a-InGaZnO (In:Ga:Zn = 3:1:1), H atom (of a hydroxyl; nearest O at 1.013 and 1.58 Å; its O has Zn at 2.01 Å (which has 4 O), In at 2.12 Å (4 O), Zn at 2.18 Å (5 O)) at interstitial H (charge -1; as a hydroxyl; nearest metals In at 2.3 Å, Zn at 2.3 Å, Zn at 2.6 Å, In at 2.7 Å and In at 2.8 Å)
functional: LAK on r²SCAN geometries
remark: such values missed their lab check, which had only other elements; a learned potential made the glass; it may ionize in a larger cell; metals trap two of the electrons, and in HSE06 such forms are almost never as stable as charge +1
electric quadrupole coupling constant C_Q of the ²H nucleus: 0.161 MHz
EFG asymmetry parameter η: 0.09